Calculated properties

We ran r2SCAN+U on RuCoBaO5 in P-1 and found that its electron DOS effective mass is 1.5 m_e, its Nc at 300 K is 4.6e+19 cm⁻³, its separation between the lowest conduction band and the next one of the same spin is 0.14 eV, its separation between the spin-up and spin-down conduction band minima is 0.29 eV, its effective mass of holes is 1.7 m_e and its mdh* is 1.1 m_e.
We ran HSE06 on NdLa2K3O6 in C2/m (remark: 4f levels left out) and found that its computed Eg^dir is 5.20 eV.
When Sr3PBr3 in I4132 is calculated with r2SCAN+rVV10, the electron DOS effective mass is 1.0 m_e, the Nc at 300 K is 2.6e+19 cm⁻³, the E_CB2 − E_CB1 is 0.00 eV, the effective mass of holes is 11 m_e, the mdh* is 10 m_e and the effective DOS Nv (T = 300 K) is 8.3e+20 cm⁻³.
We ran r2SCAN on Bi2AgCuMg2 in Pm and found that its Bader volume averaged over Mg sites is 7.5 Å³, its Bader volume averaged over Cu sites is 21.1 Å³, its Bader volume averaged over Ag sites is 27.5 Å³ and its Bader volume averaged over Bi sites is 37.6 Å³.
When La2In5Ga in Amm2 is calculated with r2SCAN, the bulk modulus B0 is 57 GPa.
When Sn4Mg7Sr3 in C2/m is calculated with r2SCAN, the Bader volume averaged over Sr sites is 21.5 Å³, the Bader volume averaged over Mg sites is 13.3 Å³ and the Bader volume averaged over Sn sites is 56.6 Å³.
When Tl2Zr(BO3)2 in R-3m is calculated with r2SCAN+rVV10, the electron DOS effective mass is 4.8 m_e, the Nc at 300 K is 2.7e+20 cm⁻³, the E_CB2 − E_CB1 is 0.54 eV, the effective mass of holes is 2.1 m_e, the mdh* is 4.3 m_e and the effective DOS Nv (T = 300 K) is 2.2e+20 cm⁻³.
When Ru4TaSc3 in I4/mmm is calculated with r2SCAN, the DOS at EF is 0.42 per eV per atom.